First-principles data

Calculations on Hf4MoIr3 (I4/mmm) with DFT-PBEsol yield a V/N of 17.1 A^3/atom. Calculations on LiBa<sub>2</sub>O<sub>6</sub>I (#225) with DFT (LDA) yield a polycrystalline shear modulus in the Voigt-Reuss-Hill approximation of 60.58 GPa, a VRH Young's modulus of 152.2 GPa, a second-order elastic constant C<sub>11</sub> of 157.8 GPa, a second-order elastic constant C<sub>12</sub> of 77.26 GPa and a second-order elastic constant C<sub>44</sub> of 79.63 GPa. With DFT-HSE06, we obtain for Ti<sub>2</sub>WAl<sub>2</sub> (#12) a bulk modulus B<sub>0</sub> of 146 GPa. With DFT-r2SCAN, we obtain for PdNi3Au3In3 (P3m1) an average DOS within approximately ±0.2 eV of the Fermi level of 0.494 states/eV per atom.